DFT results

Task: estimate the r2SCAN with HSE06's opening result for amorphous SiO$_2$/largely crystalline HfO$_2$ with a mixed oxide layer of 50% Lu and 50% Nb (remark: a learned potential made the glass).
Answer: theoretical slab energy gap (E$_c$ − E$_v$) 4.316 eV

Q: What does r2SCAN with HSE06's opening give for amorphous SiO$_2$/largely crystalline HfO$_2$ with a mixed oxide layer of 75% Ta and 25% Nb (remark: a learned potential made the glass)?
A: The theoretical slab energy gap (E$_c$ − E$_v$) is 4.390 eV.

Q: What does r2SCAN with HSE06's opening give for amorphous SiO$_2$/largely crystalline HfO$_2$ with a mixed oxide layer of 50% Al and 50% Mg (remark: a learned potential made the glass)?
A: The theoretical slab energy gap (E$_c$ − E$_v$) is 4.909 eV.

Task: estimate the r2SCAN with HSE06's opening result for amorphous SiO$_2$/largely crystalline HfO$_2$ with a mixed oxide layer of 50% Ba and 50% P (remark: a learned potential made the glass).
Answer: theoretical slab energy gap (E$_c$ − E$_v$) 4.794 eV

Q: What does r2SCAN with HSE06's opening give for amorphous SiO$_2$/largely crystalline HfO$_2$ with a mixed oxide layer of 75% Tm and 25% Po (remark: a learned potential made the glass; 4f levels left out)?
A: The theoretical slab energy gap (E$_c$ − E$_v$) is 4.046 eV.

Q: What does r2SCAN with HSE06's opening give for amorphous SiO$_2$/largely crystalline HfO$_2$ with a mixed oxide layer of 50% Tm and 50% Y (remark: a learned potential made the glass; 4f levels left out)?
A: The theoretical slab energy gap (E$_c$ − E$_v$) is 4.985 eV.

Q: What does r2SCAN with HSE06's opening give for amorphous SiO$_2$/largely crystalline HfO$_2$ with a mixed oxide layer of 75% Dy and 25% Ce (remark: a learned potential made the glass; 4f levels left out)?
A: The theoretical slab energy gap (E$_c$ − E$_v$) is 2.946 eV.

Q: What does r2SCAN with HSE06's opening give for amorphous SiO$_2$/largely crystalline HfO$_2$ with a layer of U oxide (remark: a learned potential made the glass)?
A: The theoretical slab energy gap (E$_c$ − E$_v$) is 2.725 eV.

Q: What does r2SCAN with HSE06's opening give for amorphous SiO$_2$/largely crystalline HfO$_2$ with a mixed oxide layer of 75% Be and 25% In (remark: a learned potential made the glass)?
A: The theoretical slab energy gap (E$_c$ − E$_v$) is 4.577 eV.

Task: estimate the r2SCAN with HSE06's opening result for amorphous SiO2/largely crystalline HfO2 with an oxide layer of 75% Li and 25% Eu (remark: a learned potential made the glass; 4f levels left out).
Answer: theoretical slab energy gap (E$_c$ − E$_v$) 5.088 eV

Q: What does r2SCAN with HSE06's opening give for amorphous SiO$_2$/largely crystalline HfO$_2$ with a mixed oxide layer of 75% Ca and 25% Nb (remark: a learned potential made the glass)?
A: The theoretical slab energy gap (E$_c$ − E$_v$) is 4.589 eV.

Task: estimate the r2SCAN with HSE06's opening result for amorphous SiO$_2$/largely crystalline HfO$_2$ with a mixed oxide layer of 75% Al and 25% La (remark: a learned potential made the glass).
Answer: theoretical slab energy gap (E$_c$ − E$_v$) 4.994 eV

Q: What does r2SCAN with HSE06's opening give for an a-SiO$_2$/largely crystalline HfO$_2$ stack with a dipole layer of 50% Ca/50% Mg oxide, 10.9×10¹⁴ cations cm⁻² (remark: a learned potential made the glass; this method failed its lab check)?
A: The theoretical slab energy gap (E$_c$ − E$_v$) is 4.802 eV.

Task: estimate the r2SCAN with HSE06's opening result for amorphous SiO$_2$/largely crystalline HfO$_2$ with a mixed oxide layer of 50% Lu and 50% Sr (remark: a learned potential made the glass).
Answer: theoretical slab energy gap (E$_c$ − E$_v$) 4.870 eV

Q: What does r2SCAN with HSE06's opening give for an a-SiO$_2$/largely crystalline HfO$_2$ stack with a dipole layer of 50% Ge/50% La oxide, 3.6×10¹⁴ cations cm⁻² (remark: a learned potential made the glass; this method failed its lab check)?
A: The theoretical slab energy gap (E$_c$ − E$_v$) is 4.948 eV.

Q: What does r2SCAN with HSE06's opening give for amorphous SiO2/largely crystalline HfO2 with an oxide layer of 50% Al and 50% Dy (remark: a learned potential made the glass; 4f levels left out)?
A: The theoretical slab energy gap (E$_c$ − E$_v$) is 4.990 eV.

Q: What does r2SCAN with HSE06's opening give for amorphous SiO$_2$/largely crystalline HfO$_2$ with a layer of Th oxide (remark: a learned potential made the glass)?
A: The theoretical slab energy gap (E$_c$ − E$_v$) is 5.085 eV.

Q: What does r2SCAN with HSE06's opening give for amorphous SiO$_2$/largely crystalline HfO$_2$ with a layer of Pb oxide (remark: a learned potential made the glass)?
A: The theoretical slab energy gap (E$_c$ − E$_v$) is 3.810 eV.

Q: What does r2SCAN with HSE06's opening give for amorphous SiO$_2$/largely crystalline HfO$_2$ with a mixed oxide layer of 50% Tb and 50% Ti (remark: a learned potential made the glass; 4f levels left out)?
A: The theoretical slab energy gap (E$_c$ − E$_v$) is 4.400 eV.

Task: estimate the r2SCAN with HSE06's opening result for amorphous SiO$_2$/largely crystalline HfO$_2$ with a mixed oxide layer of 75% Y and 25% Ta (remark: a learned potential made the glass).
Answer: theoretical slab energy gap (E$_c$ − E$_v$) 4.962 eV

Task: estimate the r2SCAN with HSE06's opening result for amorphous SiO$_2$/largely crystalline HfO$_2$ with a mixed oxide layer of 50% Sm and 50% Ti (remark: a learned potential made the glass; 4f levels left out).
Answer: theoretical slab energy gap (E$_c$ − E$_v$) 4.428 eV

Task: estimate the r2SCAN with HSE06's opening result for amorphous SiO$_2$/largely crystalline HfO$_2$ with a mixed oxide layer of 75% Ce and 25% Al (remark: a learned potential made the glass).
Answer: theoretical slab energy gap (E$_c$ − E$_v$) 2.620 eV

Q: What does r2SCAN with HSE06's opening give for amorphous SiO$_2$/largely crystalline HfO$_2$ with a mixed oxide layer of 50% Ba and 50% Rb (remark: a learned potential made the glass)?
A: The theoretical slab energy gap (E$_c$ − E$_v$) is 4.207 eV.

Task: estimate the r2SCAN with HSE06's opening result for amorphous SiO$_2$/largely crystalline HfO$_2$ with a mixed oxide layer of 75% Mo and 25% Ba (remark: a learned potential made the glass).
Answer: theoretical slab energy gap (E$_c$ − E$_v$) 3.169 eV